First-principles data

Formula	Symmetry	Case	Method	Remark	Result	experiment
AuEu₂Ge	Fm-3m, No. 225	[001]–[110] shear strain: +2.25%	DFT-PBEsol	-	mean distance to the nearest neighbour 3.122 Å; shortest distance from Eu to its first shell of neighbours 3.121 Å; longest distance from Eu to its first shell of neighbours 3.189 Å	-
AuIr₃	R-3m, No. 166	-	PET-OMat-S (machine-learned potential)	-	shear modulus (Hill average) 97.82 GPa; Young's modulus (Hill average) 260.4 GPa; energy relative to the I4/mmm structure -151.8 meV/atom; Poisson's ratio (Hill average) 0.331; longitudinal speed of sound in a polycrystal 4.299 km/s; transverse speed of sound in a polycrystal 2.160 km/s	-
InSnCu2	P-3m1	P-3m1 order with 25% unlike pairs	DFT-HSE06	doubtful: it includes the strain energy of another functional's geometry	energy relative to the P-3m1 order with 50% unlike pairs 6.389 meV/atom	-
Ni2GeO4	Fd-3m	-	TASK	-	largest spin moment on one atom 1.721 μB	ordered moment = 2.2 μB (spinel, for Ni, neutron diffraction)
InAu₃Sb₂	Cmcm, No. 63	+1% uniaxial deformation along [100]	DFT-r2SCAN	-	volume 23.4 Å³ per atom	-
BiGaSe₄	Cmmm, No. 65	-	SCAN+rVV10	doubtful: it relaxed to a cell whose proportions differ from the given one's by over 8%	formation energy 0.03 eV per atom	-
Ga₁₀RuLa₂	I4/mmm, No. 139	-	DFT-PBEsol	-	density of states within about 0.4 eV of the Fermi level 0.368 states/eV per atom	-
Hf2ZrTiO8	P-42m	-1% biaxial strain in the (001) plane	DFT-r2SCAN	-	volume 10.6 Å³ per atom	-
Rh₂FeGe	I4/mmm, No. 139	parallel spin configuration	PBEsol+SOC	-	magnetic moment 0.92 μB per atom	Rh2FeGe (phase not stated): saturation moment per atom = 0.547 μB (77 K, in 3 kOe)
Al₅Ni₄Pt	P4/m, No. 83	(001) plane strained biaxially by -3%, remaining dimensions unchanged	DFT-r2SCAN	-	mean distance to the nearest neighbour 2.438 Å; shortest distance from Al to its first shell of neighbours 2.421 Å; longest distance from Al to its first shell of neighbours 2.972 Å	-
α-SnSe	Pnma	+2.25% shear strain between [010] and [001]	r²SCAN+rVV10	-	electron effective mass 0.22 electron masses	-
In₄NSb₃	I222, No. 23	at 4 gigapascals	DFT-PBEsol	-	longest distance from Sb to its first shell of neighbours 3.214 Å; change in volume -6.018 %	-
Zn₄Ag₅Ta	P4/mmm, No. 123	-	BEEF-vdW	-	density of states within about 0.2 eV of the Fermi level 0.382 states/eV per atom	-
ordered Rb₁.₅K₀.₅CaPb	Pm, No. 6	-	PET-OMAD-S (machine-learned potential)	without LO-TO splitting	highest zone-center phonon 214 cm⁻¹	-
Ag₂Mn₂AsS₆	C2/c, No. 15	-	DFT-HSE06	-	calculated band gap 0.00 eV	-
CuNa₅O₂Te	P4/mmm, No. 123	[100]–[001] shear strain: +1.2%	DFT-HSE06	-	electron effective mass 0.53 electron masses	-
Ba₄Se₃	R-3m, No. 166	-	DFT-HSE06	-	volume 41.8 Å³ per atom	-
NiFe₇	Pmmm, No. 47	+2% (100) biaxial strain	DFT-PBEsol	-	volume 11.2 Å³ per atom	-
Mo₄SiC₂P	P-6m2, No. 187	-	PET-OMat-S (machine-learned potential)	-	shear modulus (Hill average) 101.5 GPa; Young's modulus (Hill average) 262.4 GPa; elastic constant C11 294.6 GPa; elastic constant C12 127.0 GPa; elastic constant C13 179.1 GPa; elastic constant C33 375.7 GPa	-
ordered Sc₀.₈Ga₀.₂N	I-4m2, No. 119	-	HSE12	-	calculated band gap 3.75 eV	-
TeO₂Cl₂	P4/mmm, No. 123	-	PBEsol+D3(BJ)	-	density of states within about 0.2 eV of the Fermi level 0.169 states/eV per atom	-
PdLa₄O₇	C2/m, No. 12	-4.5% uniaxial deformation along [100], cell otherwise fixed	DFT-HSE06	-	calculated smallest direct gap 2.474 eV	-
Nb₃Bi₄LiO₁₄	C2/c, No. 15	-	vdW-DF3-opt1	-	calculated smallest direct gap 3.004 eV	band gap = 3.0 eV
NaPbMnH6	F-43m	-	BEEF-vdW	-	density of states within about 0.2 eV of the Fermi level 0.402 states/eV per atom; spin polarisation near the Fermi level -100 %; largest spin moment on one atom 2.162 μB	-
In3GaBSb5	R3m	-	DFT-r2SCAN	-	lattice constant a 4.405 Å; lattice constant c 54.53 Å; density 5.620 g/cm³; mean distance to the nearest neighbour 2.633 Å; shortest distance from In to its first shell of neighbours 2.767 Å; longest distance from In to its first shell of neighbours 2.827 Å	-
Pb₂InPd₂RuMg₃	Amm2, No. 38	-	DFT-r2SCAN	-	elastic Debye temperature 216.4 K	-
HgCa₄Te₄S	Immm, No. 71	-	DFT-r2SCAN	-	volume 30.3 Å³ per atom	-
Sn₂InAg₄Sb	Pmm2, No. 25	-	DFT-HSE06	-	calculated band gap 0.00 eV	-
AlAg	Pm-3m, No. 221	-	DFT-r2SCAN	-	formation energy 0.08 eV per atom	-
Mn3Ga2Si	Cmmm	-	DFT-PBEsol	-	lowest optical phonon at the zone centre (negative if imaginary) 167.5 cm⁻¹	-
AlNiMn₆	Pm-3, No. 200	-	PET-OMat-S (machine-learned potential)	-	formation energy -0.06 eV per atom	-
Co₆FeV	P-6m2, No. 187	-	DFT-PBEsol	doubtful	transverse speed of sound in a polycrystal 3.536 km/s; elastic Debye temperature 531.1 K	-